{"compound": "SnHfSe3", "space_group": "Pnma, orthorhombic", "method": "r2SCAN+rVV10 and r2SCAN", "mean longitudinal polar phonon [meV]": 20}
{"compound": "In2SrBa2As4", "space_group": "C2/m, monoclinic", "method": "r2SCAN+rVV10 and r2SCAN", "mean longitudinal polar phonon [meV]": 20}
{"compound": "RhSbSe4", "space_group": "C2/m, monoclinic", "method": "r2SCAN+rVV10 and r2SCAN", "mean longitudinal polar phonon [meV]": 19}
{"compound": "TiCa6O8", "space_group": "Fm-3m, cubic", "method": "r²SCAN", "mean longitudinal polar phonon [meV]": 72}
{"compound": "antifluorite Li2Te", "space_group": "Fm-3m, cubic", "method": "r²SCAN", "mean longitudinal polar phonon [meV]": 41}
{"compound": "Zn2GeSe4", "space_group": "I-4, tetragonal", "method": "r²SCAN", "mean longitudinal polar phonon [meV]": 27}
{"compound": "PdLa2CaO6", "space_group": "P21/c, monoclinic", "method": "r²SCAN", "mean longitudinal polar phonon [meV]": 52}
{"compound": "Ca8N4S", "space_group": "F-43m, cubic", "method": "r²SCAN", "mean longitudinal polar phonon [meV]": 49}